rev-vdW-DF2 run on Ca2In2SeS4 (space group P-3m1, #164) finished: enthalpy of formation = -1.28 eV/atom
hybrid DFT (HSE06) run on KDySe4 (space group P4/nbm, #125) (remark: 4f levels left out) finished: theoretical Eg^dir = 2.20 eV, theoretical band-gap energy (incl. SOC) = 1.20 eV
DFT (r2SCAN) run on La2Pt (space group R-3m, #166) finished: enthalpy of formation = -0.85 eV/atom
r2SCAN+rVV10 run on Ca2TeS (space group R3m, #160) finished: ρ = 2.73 g/cm3, energy relative to competing phases = 384 meV atom⁻¹, cohesive energy per atom = 4.32 eV/atom
derived from AMSET without the carriers' screening of phonons (r2SCAN's bands fitted to HSE06's, with spin-orbit coupling), and from the phonons' Boltzmann equation (r2SCAN+rVV10) run on ZnInGaTe4 (space group I-4, #82) finished: peak n-type ZT at room temperature with the calculated lattice thermal conductivity = 0.102
hybrid DFT (HSE06) run on γ-triphosphorus pentanitride finished: theoretical band-gap energy = 4.13 eV [lab value: P3N5 (amorphous): optical gap = 5.1 eV (film, approximate value)]
r2SCAN+rVV10 run on thorium nitride fluoride (ThNF) (space group R-3m, #166) finished: G-modulus = 68 GPa, Young's modulus E = 179 GPa
Boltzmann equation in r2SCAN run on LiCuO (space group I4/mmm, #139) finished: off-diagonal share of the lattice thermal conductivity at room temperature from r2SCAN Boltzmann transport = 3.90 %, κph anisotropy ratio (max/min, 300 K, r2SCAN-BTE) = 1.24, 300 K lattice thermal conductivity (LTC) in the lowest-κ direction from r2SCAN Boltzmann transport calculations = 6.67 W/m·K, mean relative phonon linewidth at room temperature (BTE, r2SCAN) = 2.27 %, isotropic average of the lattice thermal conductivity at room temperature at the r2SCAN level = 7.71 W/m·K
AMSET (on r2SCAN's bands) run on lithium metagermanate (Li2GeO3) (space group Cmc2_1, #36) finished: electron drift mobility in the photodiode = 76.6 cm2/V·s, hole mobility in the photodiode = 3.2 cm2/V·s
DFT (r2SCAN) run on Ca2SnGeN4 (space group I-42m, #121) finished: theoretical band-gap energy = 0.85 eV
an independent-particle absorption spectrum (r2SCAN+U, shifted to HSE06's gap) run on FeAlTiO5 (space group Cmc2_1, #36), gap: HSE06, wavelength: 589, thickness: 500 finished: theoretical absorption onset relative to the band gap = 0.21 eV, n(589 nm) = 2.13, birefringence at 589 nm = 0.104
r2SCAN+rVV10 run on Zr2Zn (space group I4/mmm, #139), (100)-oriented surface finished: vacuum work function = 3.66 eV
DFT (r2SCAN) run on ScHfN2 (space group R-3m) finished: bulk elastic modulus = 244 GPa
perturbation theory (r2SCAN) run on CuGa2AsS2 (space group I-4m2, #119) finished: optical dielectric constant (AMSET input) = 9.4
Boltzmann equation in the hybrid HSE06 run on Mg2VO3 (space group C2/m, #12), temperature: 300 (remark: without scattering by spins) finished: Tr(κph)/3 at room temperature at the HSE06 level = 23.4 W/m·K, lowest directional lattice thermal conductivity at room temperature from the Boltzmann transport equation with HSE06 = 21.04 W/m·K, lattice thermal conductivity anisotropy ratio κ_max/κ_min at room temperature (BTE, HSE06) = 1.22
DFT (r2SCAN) run on Mn2InW3Se8 (space group Cm) finished: enthalpy of formation = -0.49 eV/atom